compound	case	functional	remark	shortest La-S distance (La with 6 neighbors) [Å]	longest La-S distance (La with 6 neighbors) [Å]	Cu-S distance (Cu with 3 neighbors) [Å]
monolayer CuLaP<sub>2</sub>S<sub>6</sub> in the CuInP<sub>2</sub>S<sub>6</sub> structure	polarization down, relaxed from polar initial positions	r²SCAN+rVV10	not checked against measurements; another form is lower than the polar one	2.88	3.00	2.26